* half-Heusler ZrPdGe, (110) facet, 10.8 Å thin film: HISS conduction band minimum below the vacuum level 3.87 eV
* ordered BeHg₀.₅Zn₀.₅S₂ (Cm), (010) facet, 7.3 Å thin film: DFT (r2SCAN) conduction band minimum below the vacuum level 3.66 eV
* Mg2Cd2ZnS5 (Imm2), (100) surface, 8.0 Å film: hybrid DFT (HSE06) conduction band minimum below the vacuum level 3.48 eV
* RbSrCl₂Br (P4/mbm), (100) facet, 7.6 Å thin film: hybrid DFT (HSE06) conduction band minimum below the vacuum level 1.78 eV
* ordered W₀.₅Mo₀.₅S₂, sheet: DFT (r2SCAN) conduction band minimum below the vacuum level 4.21 eV
* orthorhombic inverse perovskite Sr₃SiO, (001) facet, 3.5 Å thin film: HSE12s conduction band minimum below the vacuum level 2.22 eV
* TiSnS₄ (Imma), (110) facet, 5.0 Å thin film: DFT-LDA conduction band minimum below the vacuum level 5.42 eV
* ordered CdSe₀.₅Te₀.₅ (I4̄2d), (110) facet, 8.9 Å thin film: r2SCAN+D3(BJ) conduction band minimum below the vacuum level 3.98 eV
* BaScCuTe₃ (P2₁/m), (010) facet, 8.5 Å thin film: HISS+SOC conduction band minimum below the vacuum level 3.05 eV
* Al₃As₂Sb (P6₃mc), (101̄0) facet, 7.1 Å thin film: DFT (r2SCAN) conduction band minimum below the vacuum level 3.77 eV
* Y₂GeCl₂ (P3̄m1), sheet, 1-layer slab: HSE06+D3 conduction band minimum below the vacuum level 3.91 eV
* Tl2Se5, (010) film, about 12 Å thick: DFT (r2SCAN) conduction band minimum below the vacuum level 4.41 eV
* HgTeSe2, As substituting for Se in a sheet, 1 in 24: DFT (r2SCAN) conduction band minimum below the vacuum level 5.40 eV
* Cd₂ZnSeTe₂ (I4̄m2), (100) facet, 11.0 Å thin film: hybrid DFT (HSE06) conduction band minimum below the vacuum level 3.75 eV
* CsAuSe3 (C2/c), (001) surface, 14.1 Å film: DFT (PBEsol) conduction band minimum below the vacuum level 3.52 eV
* RhPoBr (C2/m), sheet, 2 layers: HSE12 conduction band minimum below the vacuum level 3.75 eV
* CuNbO3 (P-1), (010) surface, 13.5 Å film: DFT (r2SCAN) conduction band minimum below the vacuum level 4.03 eV
* Ba2NiF6, (0001) film, about 9 Å thick (on the ordered crystal's own axes), with Sr for the outermost Ba: rVV10 conduction band minimum below the vacuum level 2.85 eV
* LaBrI₂ (Cmcm), sheet, N = 2 layers: rVV10 conduction band minimum below the vacuum level 4.06 eV
* ZrSeTe, sheet: HSE12s conduction band minimum below the vacuum level 4.95 eV
* Mg₂Pb₃S₃Se₂ (R3m), (112̄0) facet, 4.0 Å thin film: TASK conduction band minimum below the vacuum level 1.87 eV
* GaInAs2 (Pmc21), (110) surface, 10.7 Å film: DFT (PBEsol) conduction band minimum below the vacuum level 4.16 eV
* GeBiSbTe₄ (Pm), sheet, 1-layer slab: rev-vdW-DF2 (remark: doubtful) conduction band minimum below the vacuum level 5.00 eV
* ScPS₄, point defect V(S)⁰ (site 2 of 4) in a sheet, 36-atom supercell: DFT (PBEsol) (remark: doubtful) conduction band minimum below the vacuum level 4.60 eV